At the r2SCAN meta-GGA level, V2FeCo (space group P4/mmm) shows a states at the Fermi level per eV per atom of its element (V 3d) of 1.07, a states at the Fermi level per eV per atom of its element (Fe 3d) of 0.65 and a states at the Fermi level per eV per atom of its element (Co 3d) of 0.23.

According to r2SCAN meta-GGA, Ca2Y5Fe2 (space group Cmce) has a states at the Fermi level per eV per atom of its element (Ca 3d) of 0.57, a states at the Fermi level per eV per atom of its element (Y 4d) of 0.87 and a states at the Fermi level per eV per atom of its element (Fe 3d) of 0.68.